Simulation summary

* Ag3Li (space group Pm-3m), constrained to the PtAg3 lattice: HSE06 hybrid DFT theoretical bandgap 0.00 eV
* InTl2KF4 (space group Pm): PBEsol+D3 cell volume per atom 19.5 Å³ per atom